Simulation summary

CsCuBr3 (C2221), (011) facet, top layer Br, then Cu (out of CuBr), half a plane of Br, Br (out of CuBr) and Br / r²SCAN+rVV10 / moment within spheres of topmost atoms (Cu) 0.30 μB
A15 V3Au, (110) facet, top layer half a plane of Au, then V / r²SCAN / moment within spheres of topmost atoms (V) 2.09 μB